formula & symmetry & case & theory & ΔV/V$_{0}$ at 1% tensile strain [%] & ΔV/V$_{0}$ at 2.5% tensile strain [%] & ΔV/V$_{0}$ at 5% tensile strain [%] & ΔV/V$_{0}$ at 7.5% tensile strain [%] & ΔV/V$_{0}$ at 10% tensile strain [%] & ΔV/V$_{0}$ at 12.5% tensile strain [%] \\
\hline
gallium arsenide & F$\bar{4}$3m & tensile loading in the [100] direction, uniaxial stress state & DFT-r2SCAN & 0.4 & 1.0 & 2.2 & 3.4 & 4.8 & 6.3 \\